MoWO6 [No. 6], vanadium-on-W substitution, 1/4 substitution; rVV10; energy of substitution 1.58 eV